We ran DFT-HSE06 on W substituting for Mo (next to 4 Nb and 4 Ta) in TaNb3Mo4 (Pmmm) (1 in 16) (remark: doubtful: it includes the strain energy of another functional's geometry) and found that its substitution energy E$_{sub}$ is 0.22 eV.